Relaxed structures from a DFT study of the etch step *Ir + *OH + HBr(g) → *Ir-Br + H2O(g) (HBr turning OH into H2O; once the site has reacted with 1 HBr) on Ir(111), with a quarter layer of O in fcc hollows (2×2)

They can include metastable forms and reference structures, such as a clean host or a free molecule. Learned potentials proposed many of the starting structures, and made any amorphous part.

A slab (Br2Ir64O3), relaxed in r2SCAN+rVV10 with the first 32 atoms held:
69
Lattice="10.8437 0 0 -5.4218 9.3909 0 0 0 25" pbc="T T F"
Ir 0 1.565 6
Ir 2.711 1.565 6
Ir 5.422 1.565 6
Ir 8.133 1.565 6
Ir -1.355 3.913 6
Ir 1.355 3.913 6
Ir 4.066 3.913 6
Ir 6.777 3.913 6
Ir -2.711 6.261 6
Ir 0 6.261 6
Ir 2.711 6.261 6
Ir 5.422 6.261 6
Ir -4.066 8.608 6
Ir -1.355 8.608 6
Ir 1.355 8.608 6
Ir 4.066 8.608 6
Ir 1.355 0.783 8.213
Ir 4.066 0.783 8.213
Ir 6.777 0.783 8.213
Ir 9.488 0.783 8.213
Ir 0 3.13 8.213
Ir 2.711 3.13 8.213
Ir 5.422 3.13 8.213
Ir 8.133 3.13 8.213
Ir -1.356 5.478 8.213
Ir 1.355 5.478 8.213
Ir 4.066 5.478 8.213
Ir 6.777 5.478 8.213
Ir -2.711 7.826 8.213
Ir 0 7.826 8.213
Ir 2.711 7.826 8.213
Ir 5.422 7.826 8.213
Ir 2.715 0.004 10.371
Ir 5.427 0.003 10.382
Ir 8.127 0.003 10.384
Ir 10.838 0.004 10.37
Ir 1.354 2.338 10.404
Ir 6.775 2.35 10.409
Ir -1.361 2.365 10.41
Ir 4.068 2.365 10.41
Ir -2.708 4.692 10.386
Ir -0.005 4.694 10.384
Ir 2.716 4.694 10.386
Ir 5.418 4.692 10.386
Ir -4.068 7.046 10.369
Ir 1.353 7.035 10.44
Ir -1.363 7.053 10.415
Ir 4.066 7.053 10.415
Ir 1.355 3.863 12.527
Ir 0.043 1.569 12.628
Ir 2.669 1.567 12.627
Ir 5.477 1.592 12.647
Ir 8.08 1.589 12.643
Ir -1.328 3.924 12.595
Ir 4.04 3.923 12.595
Ir 6.777 3.854 12.64
Ir -2.721 6.321 12.594
Ir -0.005 6.277 12.595
Ir 2.715 6.274 12.594
Ir 5.435 6.322 12.592
Ir -4.066 8.622 12.561
Ir -1.367 8.583 12.632
Ir 1.356 8.587 12.572
Ir 4.079 8.582 12.632
O 4.08 0.792 13.879
O 9.477 0.791 13.879
O 6.778 5.46 13.871
Br -0.631 5.057 14.778
Br 3.347 5.061 14.777
